DFT results

[PET-MAD-S 1.6 (machine-learned potential)] rock-salt TaC (space group Fm-3m), +1.5% uniaxial strain along [111]: energy relative to the unstrained structure = 1.742 meV/atom, longitudinal stress in uniaxial tension (+) or compression (−) = 3.520 GPa
[PET-MAD-S 1.6 (machine-learned potential)] KSnGaF6 (space group P312, #149): min. optical phonon freq. at Γ (imag. as negative) = -80.85 cm-1